First-principles data

r²SCAN+U run on MgMn2(BO3)2 (space group R-3) finished: Mn 3d orbital occupancy per atom = 5.2, centre of gravity of the occupied Mn 3d states with respect to the top of the valence band = -2.35 eV, B 2p orbital occupancy per atom = 1.0, centre of gravity of the occupied B 2p states with respect to the top of the valence band = -5.52 eV, O 2p orbital occupancy per atom = 5.1, centre of gravity of the occupied O 2p states with respect to the top of the valence band = -3.86 eV
r²SCAN+rVV10 run on AgSeCl5 (space group C2/c) finished: Ag 4d orbital occupancy per atom = 9.8, centre of gravity of the occupied Ag 4d states with respect to the top of the valence band = -2.25 eV, Se 4p orbital occupancy per atom = 3.0, Cl 3p orbital occupancy per atom = 5.3, centre of gravity of the occupied Cl 3p states with respect to the top of the valence band = -2.88 eV
r²SCAN+rVV10 run on Ba6PSe2I3 (space group C2/m) finished: I 5p orbital occupancy per atom = 5.7, I 5p-band center vs. EF (occupied states) = -5.51 eV
r²SCAN run on SrPt2P (space group P6222) finished: Pt 5d orbital occupancy per atom = 9.0, Pt 5d-band center vs. EF (occupied states) = -3.80 eV, P 3p orbital occupancy per atom = 3.8, P 3p-band center vs. EF (occupied states) = -5.01 eV
r²SCAN+U run on Na2ZnFe(PO4)2 (space group P21/c) finished: O 2p orbital occupancy per atom = 5.1, centre of gravity of the occupied O 2p states with respect to the top of the valence band = -4.25 eV
r²SCAN run on Ba4Ag2Ga (space group R-3m) finished: Ba 5p orbital occupancy per atom = 6.0, Ba 5p-band center vs. EF (occupied states) = -14.34 eV, Ag 4d orbital occupancy per atom = 9.9, Ag 4d-band center vs. EF (occupied states) = -4.77 eV, Ga 4s orbital occupancy per atom = 1.7, Ga 4s-band center vs. EF (occupied states) = -5.45 eV
r²SCAN run on antiferroelectric Pb2MgWO6 finished: O 2p orbital occupancy per atom = 5.0, centre of gravity of the occupied O 2p states with respect to the top of the valence band = -2.73 eV
r²SCAN run on HoB12 (space group Fm-3m) finished: Ho 5d orbital occupancy per atom = 1.9, Ho 5d-band center vs. EF (occupied states) = -4.70 eV, B 2p orbital occupancy per atom = 2.3, B 2p-band center vs. EF (occupied states) = -5.15 eV
r²SCAN run on PbZrO4 (space group I41/a) finished: Pb 6s orbital occupancy per atom = 0.9, centre of gravity of the occupied Pb 6s states with respect to the top of the valence band = -6.75 eV, Pb 6p orbital occupancy per atom = 0.9, centre of gravity of the occupied Pb 6p states with respect to the top of the valence band = -3.30 eV, Zr 4d orbital occupancy per atom = 1.7, centre of gravity of the occupied Zr 4d states with respect to the top of the valence band = -2.82 eV
r²SCAN+rVV10 run on FrNa2TaSe4 (space group I-42m) finished: Ta 5d orbital occupancy per atom = 3.6, Se 4p orbital occupancy per atom = 4.8, centre of gravity of the occupied Se 4p states with respect to the top of the valence band = -1.33 eV
r²SCAN run on yavapaiite-type SrGe(PO4)2 (space group C2/m) finished: Ge 4s orbital occupancy per atom = 0.6, centre of gravity of the occupied Ge 4s states with respect to the top of the valence band = -9.70 eV, Ge 4p orbital occupancy per atom = 1.0, centre of gravity of the occupied Ge 4p states with respect to the top of the valence band = -6.66 eV, P 3p orbital occupancy per atom = 1.1, centre of gravity of the occupied P 3p states with respect to the top of the valence band = -5.19 eV
r²SCAN run on CsNbV2O8 (space group P21/m) finished: O 2p orbital occupancy per atom = 4.8, centre of gravity of the occupied O 2p states with respect to the top of the valence band = -1.99 eV
r²SCAN run on V5Se2S2 (space group C2/m) finished: V 3d orbital occupancy per atom = 3.9, V 3d-band center vs. EF (occupied states) = -2.11 eV, Se 4p orbital occupancy per atom = 4.6, Se 4p-band center vs. EF (occupied states) = -4.69 eV, S 3p orbital occupancy per atom = 4.7, S 3p-band center vs. EF (occupied states) = -5.28 eV
r²SCAN+rVV10 run on C17H16N4 (space group Pc) finished: C 2p orbital occupancy per atom = 2.8, centre of gravity of the occupied C 2p states with respect to the top of the valence band = -5.39 eV, H 1s orbital occupancy per atom = 0.7, centre of gravity of the occupied H 1s states with respect to the top of the valence band = -5.68 eV, N 2p orbital occupancy per atom = 3.4, centre of gravity of the occupied N 2p states with respect to the top of the valence band = -4.24 eV
r²SCAN run on Ti3CoIr2GaAl2 (space group Amm2) finished: Ti 3d orbital occupancy per atom = 2.8, Ti 3d-band center vs. EF (occupied states) = -2.16 eV, Co 3d orbital occupancy per atom = 8.0, Co 3d-band center vs. EF (occupied states) = -1.79 eV, Ir 5d orbital occupancy per atom = 8.0, Ir 5d-band center vs. EF (occupied states) = -3.32 eV
r²SCAN run on Y4O(NO3)(OH)9 (space group P21) finished: O 2p orbital occupancy per atom = 4.9, centre of gravity of the occupied O 2p states with respect to the top of the valence band = -2.20 eV
r²SCAN run on Ni7GeSb2 (space group I4/mmm) finished: Sb 5s orbital occupancy per atom = 1.6, Sb 5s-band center vs. EF (occupied states) = -10.49 eV, Sb 5p orbital occupancy per atom = 3.6, Sb 5p-band center vs. EF (occupied states) = -4.34 eV
r²SCAN run on Ba2Ca3Pd4 (space group P21/c) finished: Ba 5p orbital occupancy per atom = 6.0, Ba 5p-band center vs. EF (occupied states) = -13.89 eV, Pd 4d orbital occupancy per atom = 9.7, Pd 4d-band center vs. EF (occupied states) = -2.72 eV
r²SCAN run on NaBa3Y3Si6O20 (space group Ama2) finished: O 2p orbital occupancy per atom = 5.2, centre of gravity of the occupied O 2p states with respect to the top of the valence band = -2.03 eV
r²SCAN+U run on Sr4YTi5O15 (space group C2/m) finished: Y 4d orbital occupancy per atom = 1.0, Y 4d-band center vs. EF (occupied states) = -5.75 eV, Ti 3d orbital occupancy per atom = 2.0, Ti 3d-band center vs. EF (occupied states) = -6.15 eV, O 2p orbital occupancy per atom = 5.1, O 2p-band center vs. EF (occupied states) = -5.33 eV
r²SCAN run on ScZr2Ru5B2 (space group P4/mbm) finished: B 2p orbital occupancy per atom = 2.4, B 2p-band center vs. EF (occupied states) = -3.91 eV
r²SCAN+rVV10 run on (H3O)Ag(HSO4)2 (space group P21/c) finished: Ag 4d orbital occupancy per atom = 10, centre of gravity of the occupied Ag 4d states with respect to the top of the valence band = -0.65 eV, H 1s orbital occupancy per atom = 0.4, centre of gravity of the occupied H 1s states with respect to the top of the valence band = -9.56 eV, S 3p orbital occupancy per atom = 1.3, centre of gravity of the occupied S 3p states with respect to the top of the valence band = -7.45 eV
r²SCAN run on LaNi2Al (space group Pmma) finished: Al 3p orbital occupancy per atom = 2.2, Al 3p-band center vs. EF (occupied states) = -2.48 eV
r²SCAN+rVV10 run on Bi3As (space group Pmm2) finished: Bi 6s orbital occupancy per atom = 1.9, Bi 6s-band center vs. EF (occupied states) = -10.95 eV, Bi 6p orbital occupancy per atom = 3.0, Bi 6p-band center vs. EF (occupied states) = -2.91 eV, As 4s orbital occupancy per atom = 1.8, As 4s-band center vs. EF (occupied states) = -10.47 eV